With r2SCAN+rVV10, we obtain for polar orthorhombic (Pca21) HfO2 with Al on 6.25% of the cation sites and compensating vacancies on 1.56% of the O sites ((001) film at +1% biaxial strain, one quasi-random Hf30Al2O63 cell) a cell volume divided by the number of cation sites of 33.32 Å³, an average polar anion displacement relative to the fluorite structure of 0.229 Å and an in-plane film stress, averaged over the two in-plane directions (tensile > 0) of 4.2 GPa.
Calculations on a Ru atom (in O4Ru; bonded to 4 O) of reacted RuO4 (turned into CH3O4Ru (with CH3 from the slab, on Si)) on trimethylsilylated α-cristobalite SiO₂(101) (2.4 OSiMe3/nm², 2.4 OH/nm²) (coverage 0.61 per nm²) with HSE06 ΔSCF on r2SCAN+rVV10 geometries (remark: its lab check passed, but had no case like this; one of several forms of this termination; its calibration, in a metal, may not carry over; other products may be lower; less sure, as electrons probably drifted into a level that the hole pulls down; functionals disagree widely; less sure for a transition metal in a compound) yield a binding energy Eb of the ruthenium 3d5/2 level with respect to the vacuum level of the surface without adsorbates (calibrated to one measured line) of 291.64 eV.
Calculations on an O atom (bonded to 3 In at 2.05 to 2.20 Å) in amorphous InGaZnO₄ cooled from the melt at 3 K/ps (defect-free, quenched sample 3) with LAK on r2SCAN geometries (remark: such values missed their lab check; a learned potential made the glass) yield a ¹⁷O C_Q of 3.09 MHz.
Calculations on the etch step (*Si)2(*SiH)SiF + HF(g) + H2O(g) → (*Si)2SiF2 + *SiH2 + H2O(g) (HF breaking the Si-Si dimer bond, with H2O as the proton's relay; doped with P; P in place of a subsurface Si, two bonds from the site) on silicon (100) surface in the 2×1 reconstruction with one hydrogen atom at each end of every dimer (1.18 nm² cell) with HSE06-D3(BJ)//r2SCAN+rVV10 (remark: r2SCAN+rVV10 missed its lab check on barriers; a higher saddle may lie on the way; a state is metallic, and so sensitive to the k-mesh; for very heavy doping, and the dopant's effect is uncertain by about 0.1 eV; its electronic state is in doubt; the saddle covers only part of the step) yield an activation energy from the adsorbed state of 1.13 eV, a relative TS energy (separated reactants = 0) of 0.39 eV and an energy barrier for the back reaction from the adsorbed product complex of 1.78 eV.
Calculations on a surface Hf atom (bonded to 6 O, and to Cl of the adsorbate; 1.6 Å below the adsorbate-free surface's top heavy atom; one of 3 alike) beside reacted SiCl4 (split into Cl3Si (on Hf and O) and Cl (on Hf)) on hydroxylated monoclinic HfO2(-111), with 2.3 terminal OH and 2.3 bridging OH per nm² (coverage 0.76 per nm²) with HSE06 ΔSCF on r2SCAN+rVV10 geometries (remark: its lab check passed, but had no case like this; other products may be lower; less sure for a transition metal in a compound) yield a Hf 4f7/2 core-level shift with respect to the substrate line of 0.35 eV.
Calculations on an O atom (bonded to 3 Ga; 3.10 Å from the defect) at an O vacancy (charge 0; the missing O was bonded to 3 Ga; nearest metals Ga at 1.5 Å, Ga at 1.6 Å, Ga at 2.2 Å, Ga at 3.4 Å and Ga at 3.5 Å) in glassy Ga₂O₃ with HSE06 on r2SCAN geometries (remark: such values missed their lab check; a learned potential made the glass) yield a ¹⁷O C_Q of 5.72 MHz.
With transition-state theory on r2SCAN+rVV10, we obtain for (dimethylamino)trimethylsilane adsorbed on Cu(100), with half a layer of Cl in fourfold hollows (c(2×2)) (1.01 nm² cell) (remark: not checked against measurements) an activation energy of non-dissociative desorption at 250 °C (Arrhenius) of 0.48 eV, a log10 of the frequency factor for molecular desorption in s⁻¹ at 250 °C of 16.9, a common logarithm of k_des in s⁻¹ for the molecularly adsorbed species leaving intact at 150 °C of 11.1, a common logarithm of k_des in s⁻¹ for the molecularly adsorbed species leaving intact at 250 °C of 12.3 and a common logarithm of k_des in s⁻¹ for the molecularly adsorbed species leaving intact at 350 °C of 13.0.
With transition-state theory on rev-vdW-DF2//r2SCAN+rVV10, we obtain for the reaction Mo(cht)(CO)3 → Mo(cht)(CO)2* + CO* (Mo(cht)(CO)3 = tricarbonyl(cycloheptatriene)molybdenum) at a full inhibitor layer of (dimethylamino)trimethylsilane (bound by SiMe3(NMe2) → SiC5H14N* + ½ H2; 2.0 per nm²), less one molecule per cell, on clean (110) surface of molybdenum (1.54 nm² cell, gas at 10 Pa) (remark: not checked against measurements; from a constrained structure, not a true saddle; the product can fall back, so it assumes a further step that takes 1 s; with estimated vibrations) a log10 of the net turnover frequency in s⁻¹ at 150 °C, neglecting competing reactions of 1.4, a log10 of the net turnover frequency in s⁻¹ at 250 °C, neglecting competing reactions of 1.2 and a log10 of the net turnover frequency in s⁻¹ at 350 °C, neglecting competing reactions of 1.1.
Calculations on one impact of a neutral 8 eV He atom on pristine tungsten (100) surface (incident along the normal, on a line that passes 0.70 Å from W at the top and 1.64 Å from W 1.5 Å below the top, slab at 0 K) with r2SCAN molecular dynamics (remark: one trajectory, not a mean) yield a kinetic energy of the retained atoms at the end of the 113 fs run of 0.13 eV, an increase in potential energy at the end of the 113 fs run of 0.22 eV and an energy dissipated by the damping representing the surrounding solid by the end of the 113 fs run of 0.02 eV.
Calculations on amorphous gallium zinc oxide (Ga:Zn = 2:1 in atomic ratio) with interstitial hydrogen with HSE06 (relaxed in HSE06) (remark: a learned potential made the glass; not checked against measurements; the RPA puts such levels lower in energy) yield a standard deviation σ over samples of the transition energy level ε(+1/-1), based on the energetically preferred site of each charge state, with q = -1 limited to hydride geometries of 0.22 eV and a standard deviation across samples of the thermodynamic (+1/-1) transition level, each charge state at its most stable site of 0.17 eV.
With TASK on r2SCAN geometries, we obtain for SiGe (space group F-43m) doped with 7.3×10²⁰ cm⁻³ B occupying 3.12% of the Si sublattice (ordered alloy, periodic array of neutral dopants, at the undoped r2SCAN lattice, no spin-orbit coupling) (remark: not checked against measurements) a band velocity at EF normalised to the undoped value after correction for band folding by the dopant array of 1, a Bloch spectral weight of the unfolded band at the Fermi level EF of 99 %, a boron admixture in the band at the Fermi energy of 1.7 % and a Fermi-surface band character from the original atom on the dopant site, before substitution of 1.2 %.
Calculations on thermal (plasma-free) ALD of Ru on Ru(0001), RuF₅ + CH₃CH₂OH chemistry (doses: 10 Pa for 2 s then 100 Pa for 10 s, with 5 s purges) with a mean-field microkinetic model on r2SCAN+rVV10//rev-vdW-DF2 (worse than guessing on published processes) (remark: this model missed its lab check; no growth of Ru; that may be false, as this functional puts deposition too far uphill) yield a net Ru growth per cycle at 100 °C of 0.00 atoms/nm², a net Ru growth per cycle at 300 °C of 0.00 atoms/nm² and a net Ru growth per cycle at 400 °C of 0.00 atoms/nm².